{"compound": "rutile CrO2", "space_group": "P42/mnm", "system": "(100) surface, 6.6 Å film", "method": "DFT (PBEsol)", "electronic density of states near the Fermi level (within about 0.2 eV) [states/eV per atom]": 0.411, "spin polarization near EF [%]": 99.79, "maximum spin magnetic moment on a single atom [μB]": 2.236}
{"compound": "Al2 Cu1 Ti1", "space_group": "Imm2", "method": "DFT (PBE)", "electronic density of states near the Fermi level (within about 0.2 eV) [states/eV per atom]": 0.878, "average electron speed at the Fermi level [10⁵ m/s]": 3.286}
{"compound": "Ir1 O4 W1", "space_group": "Cmmm", "method": "DFT (PBEsol)", "electronic density of states near the Fermi level (within about 0.2 eV) [states/eV per atom]": 0.271, "G_VRH [GPa]": 92.48, "VRH-averaged elastic modulus E [GPa]": 251.0, "Poisson's ratio (Voigt–Reuss–Hill average)": 0.357, "longitudinal sound speed in the polycrystalline material [km s⁻¹]": 6.130, "polycrystalline transverse sound velocity [km s⁻¹]": 2.889}
{"compound": "Cu1 Zr2(110) surface", "space_group": "I4/mmm", "system": "11.3 Å thick film", "method": "DFT-LDA", "electronic density of states near the Fermi level (within about 0.2 eV) [states/eV per atom]": 1.016}
{"compound": "Co1 Ni6(100) surface", "space_group": "C2/m", "system": "5.0 Å thick film", "method": "DFT (PBEsol)", "electronic density of states near the Fermi level (within about 0.2 eV) [states/eV per atom]": 1.516, "spin polarization near EF [%]": -76.37, "maximum spin magnetic moment on a single atom [μB]": 1.725}
{"compound": "FeB-type HfSi", "space_group": "Pnma", "system": "(100) surface, 10.2 Å film", "method": "DFT (PBE)", "remark": "doubtful: the k-mesh, or the interpolation on it, may be too coarse", "electronic density of states near the Fermi level (within about 0.2 eV) [states/eV per atom]": 0.502}
{"compound": "NbGeCSi", "space_group": "P3m1", "method": "DFT (PBEsol)", "electronic density of states near the Fermi level (within about 0.2 eV) [states/eV per atom]": 0.348, "average electron speed at the Fermi level [10⁵ m/s]": 5.840}
{"compound": "VSnS4", "space_group": "P2/m", "system": "sheet, 1 layer", "method": "vdW-DF-cx", "electronic density of states near the Fermi level (within about 0.2 eV) [states/eV per atom]": 0.431, "spin polarization near EF [%]": 55.57, "maximum spin magnetic moment on a single atom [μB]": 0.764}
{"compound": "Pt1 S1 Te1(11-20) surface", "space_group": "P3m1", "system": "9.6 Å thick film", "method": "RPBE", "remark": "doubtful", "electronic density of states near the Fermi level (within about 0.2 eV) [states/eV per atom]": 0.317}
{"compound": "Al1 Co1 Ru1 Ta1(110) surface", "space_group": "P4mm", "system": "8.8 Å thick film", "method": "revPBE", "remark": "doubtful", "electronic density of states near the Fermi level (within about 0.2 eV) [states/eV per atom]": 0.452}
{"compound": "Ag1 Al3 La1(100) surface", "space_group": "I4mm", "system": "8.7 Å thick film", "method": "DFT-LDA", "electronic density of states near the Fermi level (within about 0.2 eV) [states/eV per atom]": 0.636}
{"compound": "TiVSi4", "space_group": "Amm2", "system": "(010) surface, 5.2 Å film", "method": "rVV10", "electronic density of states near the Fermi level (within about 0.2 eV) [states/eV per atom]": 0.762}
{"compound": "Si1 Ti1(010) surface", "space_group": "Cmmm", "system": "6.2 Å thick film", "method": "r2SCAN meta-GGA", "electronic density of states near the Fermi level (within about 0.2 eV) [states/eV per atom]": 0.700}
{"compound": "Ag1 Al1(11-20) surface", "space_group": "R-3m", "system": "10.2 Å thick film", "method": "PBE+D3(BJ)", "electronic density of states near the Fermi level (within about 0.2 eV) [states/eV per atom]": 0.379}
{"compound": "KZn2Ga2", "space_group": "P4/nmm", "method": "DFT (PBE)", "electronic density of states near the Fermi level (within about 0.2 eV) [states/eV per atom]": 0.455}
{"compound": "Au1 Ga1", "system": "slab model of the (001) surface, ~10 Å thick", "method": "revPBE", "electronic density of states near the Fermi level (within about 0.2 eV) [states/eV per atom]": 0.475}
{"compound": "rock-salt LaAs", "space_group": "Fm-3m", "method": "DFT (PBEsol)", "remark": "doubtful", "electronic density of states near the Fermi level (within about 0.2 eV) [states/eV per atom]": 0.114}
{"compound": "Cu3Au-type Ag₃Au(111) surface", "system": "7.2 Å thick film", "method": "DFT (PBE)", "remark": "doubtful", "electronic density of states near the Fermi level (within about 0.2 eV) [states/eV per atom]": 0.497}
{"compound": "Zr2Fe", "space_group": "I4/mcm", "system": "(101) surface, 10.4 Å film", "method": "DFT-LDA", "electronic density of states near the Fermi level (within about 0.2 eV) [states/eV per atom]": 1.254}
{"compound": "Ag1 Ni1(11-20) surface", "space_group": "P-6m2", "system": "5.4 Å thick film", "method": "r2SCAN meta-GGA", "remark": "doubtful", "electronic density of states near the Fermi level (within about 0.2 eV) [states/eV per atom]": 0.844, "maximum spin magnetic moment on a single atom [μB]": 0.752}
{"compound": "B2 MgSc", "method": "DFT-LDA", "electronic density of states near the Fermi level (within about 0.2 eV) [states/eV per atom]": 1.306, "average electron speed at the Fermi level [10⁵ m/s]": 2.907}
{"compound": "K1 Ni2 Se2(100) surface", "space_group": "I4/mmm", "system": "3.9 Å thick film", "method": "BLYP", "electronic density of states near the Fermi level (within about 0.2 eV) [states/eV per atom]": 1.032}
{"compound": "B12 Zr1(001) surface", "space_group": "Fm-3m", "system": "11.1 Å thick film", "method": "r2SCAN meta-GGA", "electronic density of states near the Fermi level (within about 0.2 eV) [states/eV per atom]": 0.150}
{"compound": "S-phase MgCuAl₂(001) surface", "system": "7.0 Å thick film", "method": "DFT (PBEsol)", "electronic density of states near the Fermi level (within about 0.2 eV) [states/eV per atom]": 0.412}
{"compound": "Au", "system": "slab model of the (111) surface, ~12 Å thick, outermost Au replaced by Pd", "method": "DFT (PBEsol)", "remark": "doubtful", "electronic density of states near the Fermi level (within about 0.2 eV) [states/eV per atom]": 0.585}
{"compound": "Al5 In2(100) surface", "space_group": "C2/m", "system": "8.9 Å thick film", "method": "DFT-LDA", "remark": "doubtful", "electronic density of states near the Fermi level (within about 0.2 eV) [states/eV per atom]": 0.424}
{"compound": "Al4 Co1 Rh1", "space_group": "R-3m", "method": "DFT (PBE)", "electronic density of states near the Fermi level (within about 0.2 eV) [states/eV per atom]": 0.504}
{"compound": "Pd3P", "space_group": "Pnma", "system": "(010) surface, 7.4 Å film", "method": "DFT-LDA", "electronic density of states near the Fermi level (within about 0.2 eV) [states/eV per atom]": 0.396}
{"compound": "Au1 Hf2", "system": "slab model of the (001) surface, ~12 Å thick", "method": "DFT (PBEsol)", "electronic density of states near the Fermi level (within about 0.2 eV) [states/eV per atom]": 1.383}
{"compound": "L12 Ni₃Mn(111) surface", "space_group": "Pm-3m", "system": "4.0 Å thick film", "method": "DFT (PBE)", "electronic density of states near the Fermi level (within about 0.2 eV) [states/eV per atom]": 1.158, "spin polarization near EF [%]": -43.92, "maximum spin magnetic moment on a single atom [μB]": 3.529}
{"compound": "Cr1 Sn2(0001) surface", "space_group": "P6₄22", "system": "12.4 Å thick film", "method": "DFT (PBEsol)", "electronic density of states near the Fermi level (within about 0.2 eV) [states/eV per atom]": 0.764, "spin polarization near EF [%]": 3.31, "maximum spin magnetic moment on a single atom [μB]": 3.384}
{"compound": "Al1 Co1", "system": "slab model of the (110) surface, ~10 Å thick, outermost Al replaced by Hf", "method": "DFT (PBEsol)", "electronic density of states near the Fermi level (within about 0.2 eV) [states/eV per atom]": 0.808}